Formula  Symmetry  Case  Functional  Remark  Result
orthorhombic ZrMoSi  Pnma  r2SCAN-relaxed structure, b < a < c  PBEsol  -  ballistic-limit conductance per cross-sectional area, current crossing the (111) plane 0.349 ×10¹⁵ S/m²
orthorhombic Rh2B  Pnma  r2SCAN-relaxed structure, b < a < c  r2SCAN+SOC  -  ballistic-limit conductance per cross-sectional area, current crossing the (001) plane 0.463 ×10¹⁵ S/m²; ballistic-limit conductance per cross-sectional area, current crossing the (100) plane 0.570 ×10¹⁵ S/m²; ballistic-limit conductance per cross-sectional area, current crossing the (010) plane 0.617 ×10¹⁵ S/m²; ballistic-limit conductance per cross-sectional area, current crossing the (110) plane 0.613 ×10¹⁵ S/m²; ballistic-limit conductance per cross-sectional area, current crossing the (101) plane 0.557 ×10¹⁵ S/m²; ballistic-limit conductance per cross-sectional area, current crossing the (011) plane 0.600 ×10¹⁵ S/m²
tetragonal LuCu4Al8  I4/mmm  crystal structure from r2SCAN  r2SCAN+SOC  -  ballistic-limit conductance per cross-sectional area, current crossing the (001) plane 0.473 ×10¹⁵ S/m²; ballistic-limit conductance per cross-sectional area, current crossing the (100) plane 0.415 ×10¹⁵ S/m²; ballistic-limit conductance per cross-sectional area, current crossing the (110) plane 0.439 ×10¹⁵ S/m²; ballistic-limit conductance per cross-sectional area, current crossing the (101) plane 0.453 ×10¹⁵ S/m²; ballistic-limit conductance per cross-sectional area, current crossing the (111) plane 0.445 ×10¹⁵ S/m²
orthorhombic scandium monogermanide  Cmcm  crystal structure from r2SCAN, cell edges c, a, b in order of increasing length  HSE06  -  ballistic-limit conductance per cross-sectional area, current crossing the (001) plane 0.780 ×10¹⁵ S/m²; ballistic-limit conductance per cross-sectional area, current crossing the (100) plane 0.222 ×10¹⁵ S/m²; ballistic-limit conductance per cross-sectional area, current crossing the (010) plane 0.316 ×10¹⁵ S/m²; ballistic-limit conductance per cross-sectional area, current crossing the (110) plane 0.246 ×10¹⁵ S/m²; ballistic-limit conductance per cross-sectional area, current crossing the (101) plane 0.580 ×10¹⁵ S/m²; ballistic-limit conductance per cross-sectional area, current crossing the (011) plane 0.733 ×10¹⁵ S/m²
CsCl-type RhZn  -  crystal structure from r2SCAN  r2SCAN+SOC  -  ballistic-limit conductance per cross-sectional area, current crossing the (001) plane 1.06 ×10¹⁵ S/m²; ballistic-limit conductance per cross-sectional area, current crossing the (110) plane 1.01 ×10¹⁵ S/m²; ballistic-limit conductance per cross-sectional area, current crossing the (111) plane 1.02 ×10¹⁵ S/m²
orthorhombic Li2La2Si3  Cmcm  at the r2SCAN equilibrium geometry, lattice constants ordered a < c < b  PBEsol  -  ballistic-limit conductance per cross-sectional area, current crossing the (111) plane 0.115 ×10¹⁵ S/m²
Ca4In2N  I41/amd  r2SCAN structure  LAK  -  ballistic-limit conductance per cross-sectional area, current crossing the (001) plane 0.0500 ×10¹⁵ S/m²; ballistic-limit conductance per cross-sectional area, current crossing the (100) plane 0.234 ×10¹⁵ S/m²; ballistic-limit conductance per cross-sectional area, current crossing the (110) plane 0.252 ×10¹⁵ S/m²; ballistic-limit conductance per cross-sectional area, current crossing the (101) plane 0.233 ×10¹⁵ S/m²; ballistic-limit conductance per cross-sectional area, current crossing the (111) plane 0.252 ×10¹⁵ S/m²
beta-LiPb  Pm-3m  r2SCAN structure  r2SCAN+SOC  the lattice has imaginary phonons at 295 K in one or more functionals  ballistic-limit conductance per cross-sectional area, current crossing the (001) plane 0.621 ×10¹⁵ S/m²; ballistic-limit conductance per cross-sectional area, current crossing the (110) plane 0.725 ×10¹⁵ S/m²; ballistic-limit conductance per cross-sectional area, current crossing the (111) plane 0.796 ×10¹⁵ S/m²
orthorhombic LaNiSn2  Cmcm  at the r2SCAN equilibrium geometry, lattice constants ordered a < c < b  LAK  -  ballistic-limit conductance per cross-sectional area, current crossing the (111) plane 0.439 ×10¹⁵ S/m²
TiRuSi  Pnma  r2SCAN structure, axes b < a < c  HSE06  its Fermi surface is small, so slight doping could change this greatly  ballistic-limit conductance per cross-sectional area, current crossing the (111) plane 0.0374 ×10¹⁵ S/m²
rhombohedral silver indium selenide  R-3m  crystal structure from r2SCAN  r2SCAN  it has a gap, or nearly one, in some functional, so may be no metal; the lattice has imaginary phonons at 295 K in one or more functionals  ballistic-limit conductance per cross-sectional area, current crossing the (0001) plane 0.0793 ×10¹⁵ S/m²; ballistic-limit conductance per cross-sectional area, current crossing the (10-10) plane 0.0621 ×10¹⁵ S/m²; ballistic-limit conductance per cross-sectional area, current crossing the (11-20) plane 0.0619 ×10¹⁵ S/m²; ballistic-limit conductance per cross-sectional area, current crossing the (10-11) plane 0.0615 ×10¹⁵ S/m²
cubic copper cobalt sulfide  Fd-3m  crystal structure from r2SCAN  HSE06  -  ballistic-limit conductance per cross-sectional area, current crossing the (001) plane 0.364 ×10¹⁵ S/m²; ballistic-limit conductance per cross-sectional area, current crossing the (110) plane 0.363 ×10¹⁵ S/m²; ballistic-limit conductance per cross-sectional area, current crossing the (111) plane 0.360 ×10¹⁵ S/m²
ScPd  Pm-3m  r2SCAN structure  LAK  -  ballistic-limit conductance per cross-sectional area, current crossing the (001) plane 0.841 ×10¹⁵ S/m²; ballistic-limit conductance per cross-sectional area, current crossing the (110) plane 0.962 ×10¹⁵ S/m²; ballistic-limit conductance per cross-sectional area, current crossing the (111) plane 1.02 ×10¹⁵ S/m²
ScIrGe  Pnma  r2SCAN structure, axes b < a < c  r2SCAN+SOC  -  ballistic-limit conductance per cross-sectional area, current crossing the (001) plane 0.153 ×10¹⁵ S/m²; ballistic-limit conductance per cross-sectional area, current crossing the (100) plane 0.111 ×10¹⁵ S/m²; ballistic-limit conductance per cross-sectional area, current crossing the (010) plane 0.140 ×10¹⁵ S/m²; ballistic-limit conductance per cross-sectional area, current crossing the (110) plane 0.136 ×10¹⁵ S/m²; ballistic-limit conductance per cross-sectional area, current crossing the (101) plane 0.139 ×10¹⁵ S/m²; ballistic-limit conductance per cross-sectional area, current crossing the (011) plane 0.152 ×10¹⁵ S/m²
B2 osmium monosilicide  -  crystal structure from r2SCAN  r2SCAN  -  ballistic-limit conductance per cross-sectional area, current crossing the (001) plane 0.441 ×10¹⁵ S/m²; ballistic-limit conductance per cross-sectional area, current crossing the (110) plane 0.469 ×10¹⁵ S/m²; ballistic-limit conductance per cross-sectional area, current crossing the (111) plane 0.483 ×10¹⁵ S/m²
hexagonal CaGaGe  P6_3/mmc  crystal structure from r2SCAN  HSE06  -  ballistic-limit conductance per cross-sectional area, current crossing the (0001) plane 0.205 ×10¹⁵ S/m²; ballistic-limit conductance per cross-sectional area, current crossing the (10-10) plane 0.120 ×10¹⁵ S/m²; ballistic-limit conductance per cross-sectional area, current crossing the (11-20) plane 0.116 ×10¹⁵ S/m²; ballistic-limit conductance per cross-sectional area, current crossing the (10-11) plane 0.127 ×10¹⁵ S/m²
Zr5CuSb3  P63/mcm  r2SCAN structure  r2SCAN+SOC  -  ballistic-limit conductance per cross-sectional area, current crossing the (0001) plane 0.464 ×10¹⁵ S/m²; ballistic-limit conductance per cross-sectional area, current crossing the (10-10) plane 0.206 ×10¹⁵ S/m²; ballistic-limit conductance per cross-sectional area, current crossing the (11-20) plane 0.211 ×10¹⁵ S/m²; ballistic-limit conductance per cross-sectional area, current crossing the (10-11) plane 0.395 ×10¹⁵ S/m²
BaCu2As2  I4/mmm  r2SCAN structure  PBEsol  -  ballistic-limit conductance per cross-sectional area, current crossing the (001) plane 0.395 ×10¹⁵ S/m²; ballistic-limit conductance per cross-sectional area, current crossing the (100) plane 0.558 ×10¹⁵ S/m²; ballistic-limit conductance per cross-sectional area, current crossing the (110) plane 0.551 ×10¹⁵ S/m²; ballistic-limit conductance per cross-sectional area, current crossing the (101) plane 0.545 ×10¹⁵ S/m²; ballistic-limit conductance per cross-sectional area, current crossing the (111) plane 0.550 ×10¹⁵ S/m²
rock-salt tin arsenide  -  crystal structure from r2SCAN  HSE06  -  ballistic-limit conductance per cross-sectional area, current crossing the (001) plane 0.692 ×10¹⁵ S/m²; ballistic-limit conductance per cross-sectional area, current crossing the (110) plane 0.794 ×10¹⁵ S/m²; ballistic-limit conductance per cross-sectional area, current crossing the (111) plane 0.839 ×10¹⁵ S/m²
L12 ZrIr3  Pm-3m  -  r2SCAN+SOC  not checked against measurements  ballistic-limit conductance per cross-sectional area, current crossing the (001) plane 0.860 ×10¹⁵ S/m²; ballistic-limit conductance per cross-sectional area, current crossing the (110) plane 0.838 ×10¹⁵ S/m²; ballistic-limit conductance per cross-sectional area, current crossing the (111) plane 0.843 ×10¹⁵ S/m²; ballistic conductance per area, mean over all planes 0.849 ×10¹⁵ S/m²
orthorhombic YPtSn  Pnma  r2SCAN-relaxed structure, b < a < c  HSE06  -  ballistic-limit conductance per cross-sectional area, current crossing the (001) plane 0.321 ×10¹⁵ S/m²; ballistic-limit conductance per cross-sectional area, current crossing the (100) plane 0.345 ×10¹⁵ S/m²; ballistic-limit conductance per cross-sectional area, current crossing the (010) plane 0.509 ×10¹⁵ S/m²; ballistic-limit conductance per cross-sectional area, current crossing the (110) plane 0.461 ×10¹⁵ S/m²; ballistic-limit conductance per cross-sectional area, current crossing the (101) plane 0.337 ×10¹⁵ S/m²; ballistic-limit conductance per cross-sectional area, current crossing the (011) plane 0.479 ×10¹⁵ S/m²
D022 Al3Hf  I4/mmm  tetragonal D0_22-ordered, space group I4/mmm (No. 139)  TASK  not checked against measurements  ballistic-limit conductance per cross-sectional area, current crossing the (001) plane 0.472 ×10¹⁵ S/m²; ballistic-limit conductance per cross-sectional area, current crossing the (100) plane 0.516 ×10¹⁵ S/m²; ballistic-limit conductance per cross-sectional area, current crossing the (110) plane 0.463 ×10¹⁵ S/m²; ballistic-limit conductance per cross-sectional area, current crossing the (101) plane 0.511 ×10¹⁵ S/m²; ballistic-limit conductance per cross-sectional area, current crossing the (111) plane 0.471 ×10¹⁵ S/m²; ballistic conductance per area, mean over all planes 0.491 ×10¹⁵ S/m²
HfRh3  Pm-3m  -  HSE06  not checked against measurements  ballistic-limit conductance per cross-sectional area, current crossing the (001) plane 0.884 ×10¹⁵ S/m²; ballistic-limit conductance per cross-sectional area, current crossing the (110) plane 0.922 ×10¹⁵ S/m²; ballistic-limit conductance per cross-sectional area, current crossing the (111) plane 0.960 ×10¹⁵ S/m²; ballistic conductance per area, mean over all planes 0.930 ×10¹⁵ S/m²
orthorhombic Rh5Ge3  Pbam  crystal structure from r2SCAN, cell edges c, a, b in order of increasing length  HSE06  -  ballistic-limit conductance per cross-sectional area, current crossing the (111) plane 0.390 ×10¹⁵ S/m²
orthorhombic LaMg2Ni  Cmcm  at the r2SCAN equilibrium geometry, lattice constants ordered a < c < b  r2SCAN  -  ballistic-limit conductance per cross-sectional area, current crossing the (111) plane 0.449 ×10¹⁵ S/m²
orthorhombic ZrPdGe  Pnma  r2SCAN-relaxed structure, b < a < c  r2SCAN  its Fermi surface is small, so slight doping could change this greatly  ballistic-limit conductance per cross-sectional area, current crossing the (111) plane 0.0467 ×10¹⁵ S/m²
filled β-Mn-type Mo3Pd2N  -  crystal structure from r2SCAN  PBEsol  -  ballistic-limit conductance per cross-sectional area, current crossing the (001) plane 0.154 ×10¹⁵ S/m²; ballistic-limit conductance per cross-sectional area, current crossing the (110) plane 0.142 ×10¹⁵ S/m²; ballistic-limit conductance per cross-sectional area, current crossing the (111) plane 0.147 ×10¹⁵ S/m²
tetragonal LaPdGa6  P4/mmm  crystal structure from r2SCAN  LAK  -  ballistic-limit conductance per cross-sectional area, current crossing the (001) plane 0.264 ×10¹⁵ S/m²; ballistic-limit conductance per cross-sectional area, current crossing the (100) plane 0.472 ×10¹⁵ S/m²; ballistic-limit conductance per cross-sectional area, current crossing the (110) plane 0.445 ×10¹⁵ S/m²; ballistic-limit conductance per cross-sectional area, current crossing the (101) plane 0.444 ×10¹⁵ S/m²; ballistic-limit conductance per cross-sectional area, current crossing the (111) plane 0.431 ×10¹⁵ S/m²
orthorhombic CaMgPb  Pnma  r2SCAN-relaxed structure, b < a < c  r2SCAN+SOC  its Fermi surface is small, so slight doping could change this greatly  ballistic-limit conductance per cross-sectional area, current crossing the (111) plane 0.0478 ×10¹⁵ S/m²
Cu2HfIn  Fm-3m  -  PBEsol  not checked against measurements  ballistic-limit conductance per cross-sectional area, current crossing the (001) plane 0.572 ×10¹⁵ S/m²; ballistic-limit conductance per cross-sectional area, current crossing the (110) plane 0.605 ×10¹⁵ S/m²; ballistic-limit conductance per cross-sectional area, current crossing the (111) plane 0.641 ×10¹⁵ S/m²; ballistic conductance per area, mean over all planes 0.609 ×10¹⁵ S/m²
tetragonal NaSn5  P-42_1m  crystal structure from r2SCAN  r2SCAN+SOC  -  ballistic-limit conductance per cross-sectional area, current crossing the (001) plane 0.0336 ×10¹⁵ S/m²; ballistic-limit conductance per cross-sectional area, current crossing the (100) plane 0.271 ×10¹⁵ S/m²; ballistic-limit conductance per cross-sectional area, current crossing the (110) plane 0.319 ×10¹⁵ S/m²; ballistic-limit conductance per cross-sectional area, current crossing the (101) plane 0.225 ×10¹⁵ S/m²; ballistic-limit conductance per cross-sectional area, current crossing the (111) plane 0.288 ×10¹⁵ S/m²
tetragonal tin monophosphide  -  -  RPBE  not checked against measurements  ballistic-limit conductance per cross-sectional area, current crossing the (001) plane 0.204 ×10¹⁵ S/m²; ballistic-limit conductance per cross-sectional area, current crossing the (100) plane 0.759 ×10¹⁵ S/m²; ballistic-limit conductance per cross-sectional area, current crossing the (110) plane 0.655 ×10¹⁵ S/m²; ballistic-limit conductance per cross-sectional area, current crossing the (101) plane 0.646 ×10¹⁵ S/m²; ballistic-limit conductance per cross-sectional area, current crossing the (111) plane 0.611 ×10¹⁵ S/m²; ballistic conductance per area, mean over all planes 0.577 ×10¹⁵ S/m²